Calculated properties

- stannite-type Cu2HgSiTe4, uniaxially strained by -0.8% along [100]: r2SCAN meta-GGA lowest optical phonon at the zone centre (negative if imaginary) 36.08 cm⁻¹
- orthorhombic CsRbTe2 (Pmc2_1), biaxial ε_∥ = -1%, (001) plane: PET-OMat-S+D3(BJ) (machine-learned potential) lowest optical phonon at the zone centre (negative if imaginary) 29.09 cm⁻¹